{"compound": "bixbyite In2O3", "space_group": "Ia-3", "system": "O interstitial (O_i), charge +1, spin 1/2, about C1 symmetry, nucleus: In with 6 O at 2.13 to 2.25 Å, 4.85 Å from the atom with the most spin", "method": "DD-PBE0 on HSE06 geometries", "¹¹⁵In nuclear quadrupole coupling constant [MHz]": -76.3, "net spin within the atom's Voronoi cell [electrons]": 0.000}
{"compound": "reaction Ti(C6H6)2* → Ti(cyclo[CCHCHCHCHCH])(C6H6)* + H* on Si-terminated C54-TiSi2(111) precovered with 15.4 Si per nm²", "system": "slab area 1.82 × 10⁻¹⁴ cm² per cell", "method": "RPBE//rev-vdW-DF2", "remark": "the surface itself rearranges; the layer rearranges into a lower form than its reference; the barrier may be too high, as the path starts above the reactants' lowest state; the layer is metastable; the barrier may be too low, as DFT didn't follow the whole path", "reverse barrier referenced to the products adsorbed separately [eV]": 2.00}
{"compound": "gas-phase fragmentation of the CBr2I2⁻ anion to CBr2I⁻ and atomic iodine", "method": "ωB97M-V//ωB97X-D3(BJ)", "remark": "not checked against measurements", "ΔE_diss(0 K) [eV]": 1.13}
{"compound": "CHCHCHC adsorbed on Rh(111) with an N precoverage of 4.0 nm⁻²", "system": "slab area 1.01 × 10⁻¹⁴ cm² per cell", "method": "r²SCAN+rVV10//rev-vdW-DF2", "remark": "the same calculation in rev-vdW-DF2 missed its lab check on clean surfaces; the layer rearranges into a higher form than its reference, and a lower one may exist; the slab's lower magnetic state isn't used", "formation energy relative to CH4(g) and H2(g) [eV]": 4.68, "weakening of adsorption relative to the clean surface (positive if weaker) [eV]": 0.67}
{"compound": "bare β-Si3N4(0001)", "system": "reaction HfCl4 → HfCl3* + Cl* (dissociative adsorption), 1.50 nm² cell", "method": "RPBE//r²SCAN+rVV10", "remark": "not checked against measurements; other bonds change too", "reaction energy relative to the separated reactants [eV]": -3.46}
{"compound": "tetragonal CuAl2", "space_group": "I4/mcm", "system": "Ru diffusion by exchange with a vacancy, on the Al sublattice, in a pair with one Al vacancy", "method": "r2SCAN", "net atomic charge of Ru from Bader analysis, lowest-energy state [e]": -1.76, "magnetic moment of Ru in the lowest-energy state [μB]": 0.0, "defect relaxation volume in the ground state [Å³]": -8.8, "shortest Ru-Al distance in the lowest-energy state [angstrom]": 2.45, "shortest Ru-Cu distance in the lowest-energy state [angstrom]": 2.71}
{"compound": "a-HfAl2O5", "system": "reaction Hf-O + HF → Hf-F + H-O of one molecule with one Hf-O bond, at one 2.12 Å bond picked for a low transition state, with the attacked Hf bonded to 6 O, and the leaving O to 2 Al and 1 Hf at angles of 100° and 106° to the bond, before the molecule comes", "method": "r²SCAN+rVV10", "remark": "a learned potential made the glass", "attacked-Hf Bader charge [e]": 2.61, "net Bader charge on the departing O [e]": -1.55}
{"compound": "reaction Si(CH3)(N(C(CH3)(NCH3))(CH3))* → SiN(C(CH3)(NCH3))(CH3)* + CH3* on Ru(0001)", "method": "harmonic transition-state theory on r²SCAN+rVV10//rev-vdW-DF2", "remark": "the same calculation in rev-vdW-DF2 missed its lab check on barriers", "log10 of the forward rate constant in s⁻¹ at 200 °C": -0.6, "log10 of the forward rate constant in s⁻¹ at 300 °C": 1.8, "log10 of the forward rate constant in s⁻¹ at 400 °C": 3.4, "log10(k_rev/s⁻¹) at 300 °C, per site at unit coverages": 3.7}
{"compound": "α-quartz SiO2", "space_group": "P3221", "system": "complex of an O interstitial and an O interstitial (O_i–O_i), charge -2, atom: O with 2 Si at 1.58 to 1.75 Å, 2.4 Å from the defect", "method": "r²SCAN ΔSCF", "remark": "such values missed their lab check", "O 1s XPS chemical shift relative to the defect-free host [eV]": -3.18, "initial-state contribution to the O 1s core-level shift relative to the perfect crystal [eV]": -2.99, "screening contribution to the O 1s binding-energy shift with respect to the pristine crystal [eV]": -0.19}
{"compound": "non-crystalline In–Ga–Zn oxide with [In]:[Ga]:[Zn] = 3:2:1", "system": "Ga atom (bonded to 4 O at 1.81 to 1.94 Å), pristine, quenched model 2", "method": "LAK on r²SCAN geometries", "remark": "such values missed their lab check; a learned potential made the glass", "⁷¹Ga NMR quadrupolar coupling parameter C_Q [MHz]": 26.8}
{"compound": "the gas-phase oxidative addition IrCp(CO) + H2O → IrHCp(OH)(CO)", "method": "PBE0-D3(BJ)//ωB97X-D3(BJ)", "remark": "the same calculation in ωB97M-V missed its lab check on transition metals' reaction enthalpies; strong spin-orbit coupling is left out", "298 K reaction enthalpy [kJ/mol]": -120.9}
{"compound": "bare Si(100) p(2×2) surface with tilted dimers", "system": "surface Si atom (bonded to H and 3 Si; 0.3 Å below the adsorbate-free surface's top heavy atom) beside reacted AsH3 (split into AsH2 (on Si) and H (on Si)), adsorbed at a surface density of 0.85 × 10¹⁴ per cm²", "method": "PBEsol ΔSCF on r²SCAN+rVV10 geometries", "remark": "its lab check passed, but had no case like this; other products may be lower", "BE(Si 2p3/2) relative to E_vac of the surface prior to adsorption (single-line experimental calibration) [eV]": 104.64, "binding energy offset of the silicon 2p3/2 photoemission peak from the substrate's own peak [eV]": 0.30}